DFT results

- monoclinic HfO2(-111), initially bare, with O replaced by 2 F at 10.7 per nm², recoil ejection of HfF5 from the surface, kick along the outward normal to the group HfF5 as a whole with ligands that it shared with its neighbours, which has 2 Hf-F and 3 F-Hf bonds to the surface and whose Hf lies 1.89 Å below the highest atom, 1.31 nm² cell at 0 K, one trajectory after a recoil of 8.789 eV, the departing fragment being the kicked atoms with any ligands that hung on them, less any that have broken away: r²SCAN molecular dynamics (remark: may be off, as the trajectory didn't conserve energy well) sum of the atomic-sphere magnetic moments of the departing fragment at 23.04 fs 0.00 Bohr magnetons, sum of the atomic-sphere magnetic moments of the departing fragment at 47.04 fs 0.00 Bohr magnetons, sum of the atomic-sphere magnetic moments of the departing fragment at 80.04 fs 0.00 Bohr magnetons, sum of the atomic-sphere magnetic moments of the departing fragment at 121.62 fs 0.00 Bohr magnetons, sum of the atomic-sphere magnetic moments of the departing fragment at 177.3 fs 0.00 Bohr magnetons, sum of the atomic-sphere magnetic moments of the departing fragment at 242.74 fs 0.00 Bohr magnetons
- initially clean W(110) with 7.1 H atoms added per nm², recoil ejection of WH from the surface, WH with its shared ligands kicked outward normal to the surface, its W bonded to 10 surface W and 2 surface H atoms, its H atoms making 2 bonds to surface W, W 1.07 Å under the uppermost atom, 0.85 nm², 0 K, one run at 11.43 eV recoil, fragment being the kicked atoms carrying any ligands that held on, minus any that split away: r²SCAN molecular dynamics sum of the atomic-sphere magnetic moments of the departing fragment at 16.19 fs 0.00 Bohr magnetons, sum of the atomic-sphere magnetic moments of the departing fragment at 31.59 fs 1.44 Bohr magnetons, sum of the atomic-sphere magnetic moments of the departing fragment at 50.23 fs 2.14 Bohr magnetons, sum of the atomic-sphere magnetic moments of the departing fragment at 71.83 fs 2.62 Bohr magnetons, sum of the atomic-sphere magnetic moments of the departing fragment at 95.65 fs 3.74 Bohr magnetons, sum of the atomic-sphere magnetic moments of the departing fragment at 127.57 fs 4.18 Bohr magnetons